DFT results

crystal	space group	system	method	remark	result
fragmentation of surface-bound SiI₃N(C(CH₃)(NCH(CH₃)₂))(CH(CH₃)₂) into the adsorbates N,N'-diisopropylacetamidinate and SiI₃ on the cobalt/silicon-terminated (110) face of CoSi₂	-	iPr-amd: N,N'-diisopropylacetamidinate	rev-vdW-DF2	this method missed its lab check; a lower, chelated state may have been missed	Ea from the adsorbed reactant 1.23 eV
bare cubic zinc-blende ZnS(110)	-	etch step SF6(g) → F and SF5, at the surface (SF6 breaking its S-F bond), 1.22 nm² surface cell	RPBE//r²SCAN+rVV10	not checked against measurements; a lower path may exist; no saddle was found; other bonds change too	ΔE‡ relative to the adsorbed state 1.21 eV; largest cumulative energy rise between any state and a later one on the reaction pathway 1.43 eV
Si(CH₂)(CH₃)₃ + H₂ abstraction channel of the gas-phase H + Si(CH₃)₄ reaction	-	-	ωB97M-V//ωB97X-D3(BJ)	-	Eckart tunneling correction factor for the highest transition state at 100 °C 4.2; Eckart tunneling correction factor for the highest transition state at 200 °C 2.4; Eckart tunneling correction factor for the highest transition state at 300 °C 1.8; Eckart tunneling correction factor for the highest transition state at 400 °C 1.5
2H-WSe2	P63/mmc	Cl on Se's site next to a vacancy of Se, 2H polytype, at the measured lattice, charge 0, C1 symmetry, atom: the defect's Cl, with 3 W as neighbours	r2SCAN	-	largest wavenumber from the one-atom partial Hessian (rest of the lattice frozen) 288 cm⁻¹; second-highest vibrational wavenumber from the single-atom partial Hessian (all other atoms frozen) 280 cm⁻¹; single-atom vibrational frequency in the softest direction with all other atoms frozen 279 cm⁻¹
an extra Ir atom in hydrogenated amorphous silicon, with 10% H	-	charge 0, mean over cells	HSE06 on r²SCAN geometries	not checked against measurements; a learned potential made the glass; a lower path may be missing; a saddle is unconfirmed	Em for migration 10 Å away from the lowest-energy site 2.34 eV
Co	Fm-3m	solute Sn on the (111) surface, unreconstructed, with the B step (close-packed, with a triangular microfacet), on the vicinal (332) surface with terraces 11.3 Å wide, one Sn per 7.3 Å of step	PBEsol	the same calculation in r2SCAN+rVV10 missed its lab check	step binding energy (most stable step site vs. most stable terrace site, positive if the step is favored) 0.39 eV; change in step line energy upon Sn segregation from the terrace to the step edge -54 meV/Å; dilute-limit Boltzmann estimate of log10(best step site occupancy/best terrace site occupancy) at 25 °C 6.7; dilute-limit Boltzmann estimate of log10(best step site occupancy/best terrace site occupancy) at 200 °C 4.2; dilute-limit Boltzmann estimate of log10(best step site occupancy/best terrace site occupancy) at 400 °C 3.0
BAs (F-43m) at a substitutional Se doping level of 5.7×10²⁰ cm⁻³ (As-site dopant fraction x = 1.56%)	-	periodically repeated neutral dopants, lattice constants fixed at the undoped r2SCAN values, no SOC	HSE06 on r²SCAN geometries	not checked against measurements	number of free electrons per dopant atom 1; theoretical undoped host band gap 1.821 eV
YAl₃N₄	Cm, no. 8	point defect Ce_Al, ordered-alloy cell, site 2a, N coordination number 4, mean interatomic distance to these N atoms 1.96 Å	r²SCAN with HSE06 band edges	not checked against measurements	zero-phonon line (ZPL) for hole capture at q = 0 1.96 eV; lattice reorganization energy λ (h⁺ capture, initial q = 0) 0.54 eV; mean energy of the phonons coupled to hole capture by a centre of charge 0 68 meV; lower limit on the Huang–Rhys factor for hole capture by a center of charge 0 8.0; ΔEb (classical, nonradiative hole capture, q = 0) 0.93 eV; emission FWHM at room temperature for hole capture in charge state 0 0.49 eV